| Compound | Symmetry | System | Theory | Result |
|---|---|---|---|---|
| SbScO3 | R3m, No. 160 | - | MACE-MPA-0 (machine-learned potential) | Hill-averaged shear modulus GH 36.47 GPa; polycrystalline Young's modulus (Hill) 95.56 GPa; elastic constant C11 193.5 GPa; elastic constant C12 95.16 GPa; elastic constant C13 39.62 GPa; elastic constant C33 94.28 GPa |
| AlTi2NbN4 | R3m, No. 160 | - | SevenNet-0 (machine-learned potential) | Hill-averaged shear modulus GH 124.4 GPa; polycrystalline Young's modulus (Hill) 324.7 GPa; elastic constant C11 437.1 GPa; elastic constant C12 204.9 GPa; elastic constant C13 201.6 GPa; elastic constant C33 410.2 GPa |
| Sc2In2GaN5 | R-3m, No. 166 | - | r2SCAN | Hill-averaged shear modulus GH 103.9 GPa; polycrystalline Young's modulus (Hill) 266.6 GPa; elastic constant C11 385.6 GPa; elastic constant C12 137.8 GPa; elastic constant C13 99.25 GPa |
| Co4ZnSi3 | R3 | - | SevenNet-l3i5 (machine-learned potential) | Hill-averaged shear modulus GH 78.96 GPa; polycrystalline Young's modulus (Hill) 209.4 GPa; elastic constant C11 314.1 GPa; elastic constant C12 150.5 GPa; elastic constant C13 142.2 GPa; elastic constant C33 307.6 GPa |
| MgTaBi | P4/nmm, No. 129 | same cell size and shape as MgHfBi | PET-OMat-S (machine-learned potential) | Hill-averaged shear modulus GH 19.89 GPa; polycrystalline Young's modulus (Hill) 52.49 GPa; elastic constant C11 92.53 GPa; elastic constant C12 76.58 GPa; elastic constant C13 27.43 GPa; elastic constant C33 47.02 GPa |
| Al3MoC4 | R-3m, No. 166 | same cell size and shape as Ti3MoC4 | PET-MAD-S 1.6 (machine-learned potential) | Hill-averaged shear modulus GH 43.75 GPa; polycrystalline Young's modulus (Hill) 120.7 GPa; elastic constant C11 221.4 GPa; elastic constant C12 113.5 GPa; elastic constant C13 154.2 GPa; elastic constant C33 227.9 GPa |
| MgZn3Se4 | Cm, No. 8 | - | PBEsol | Hill-averaged shear modulus GH 23.06 GPa; polycrystalline Young's modulus (Hill) 61.25 GPa; Poisson's ratio νH in the Hill approximation 0.328; longitudinal acoustic velocity (polycrystalline average) 4.343 km s⁻¹; isotropic aggregate VS 2.196 km s⁻¹ |
| Y4In3GaO12 | P-1, No. 2 | - | MACE-MPA-0 (machine-learned potential) | Hill-averaged shear modulus GH 61.59 GPa; polycrystalline Young's modulus (Hill) 163.0 GPa; Poisson's ratio νH in the Hill approximation 0.323; longitudinal acoustic velocity (polycrystalline average) 6.177 km s⁻¹; isotropic aggregate VS 3.157 km s⁻¹; Debye temperature (elastic) 448.7 K |
| LaYAl2 | P4/mmm, No. 123 | - | PET-OMat-S (machine-learned potential) | Hill-averaged shear modulus GH 31.05 GPa; polycrystalline Young's modulus (Hill) 78.72 GPa; elastic constant C11 70.71 GPa; elastic constant C12 48.23 GPa; elastic constant C13 48.02 GPa; elastic constant C33 79.15 GPa |
| Fe4PdMn4 | I4/mmm, No. 139 | - | SevenNet-l3i5 (machine-learned potential) | Hill-averaged shear modulus GH 104.2 GPa; polycrystalline Young's modulus (Hill) 270.2 GPa; elastic constant C11 392.5 GPa; elastic constant C12 53.45 GPa; elastic constant C13 195.8 GPa; elastic constant C33 343.0 GPa |
| Gd2CoAl4Sn2 | I4/mmm, No. 139 | - | MACE-MPA-0 (machine-learned potential) | Hill-averaged shear modulus GH 49.76 GPa; polycrystalline Young's modulus (Hill) 124.2 GPa; elastic constant C11 149.7 GPa; elastic constant C12 53.44 GPa; elastic constant C13 41.76 GPa; elastic constant C33 167.0 GPa |
| Nb4CrMoB4 | P4/m, No. 83 | - | MACE-MPA-0 (machine-learned potential) | Hill-averaged shear modulus GH 169.2 GPa; polycrystalline Young's modulus (Hill) 427.0 GPa; elastic constant C11 490.0 GPa; elastic constant C12 187.1 GPa; elastic constant C13 203.6 GPa; elastic constant C33 519.5 GPa |
| Y3Al3Ta2O14 | C2, No. 5 | - | MACE-MPA-0 (machine-learned potential) | Hill-averaged shear modulus GH 41.71 GPa; polycrystalline Young's modulus (Hill) 111.0 GPa; Poisson's ratio νH in the Hill approximation 0.331; longitudinal acoustic velocity (polycrystalline average) 5.757 km s⁻¹; isotropic aggregate VS 2.894 km s⁻¹; Debye temperature (elastic) 399.5 K |
| Sn3CuPd2 | R-3c, No. 167 | - | SevenNet-l3i5 (machine-learned potential) | Hill-averaged shear modulus GH 14.04 GPa; polycrystalline Young's modulus (Hill) 40.06 GPa; elastic constant C11 104.6 GPa; elastic constant C12 96.96 GPa; elastic constant C13 70.27 GPa; elastic constant C33 130.4 GPa |
| Sc2Fe2Zn | Immm, No. 71 | - | PET-OMat-S (machine-learned potential) | Hill-averaged shear modulus GH 34.36 GPa; polycrystalline Young's modulus (Hill) 91.78 GPa; Poisson's ratio νH in the Hill approximation 0.336; longitudinal acoustic velocity (polycrystalline average) 5.006 km s⁻¹; isotropic aggregate VS 2.491 km s⁻¹; Debye temperature (elastic) 330.2 K |
| In3Se2S | P3m1, No. 156 | - | PET-OMat-S+D3(BJ) (machine-learned potential) | Hill-averaged shear modulus GH 12.77 GPa; polycrystalline Young's modulus (Hill) 32.70 GPa; elastic constant C11 65.97 GPa; elastic constant C12 21.58 GPa; elastic constant C13 12.07 GPa; elastic constant C33 26.23 GPa |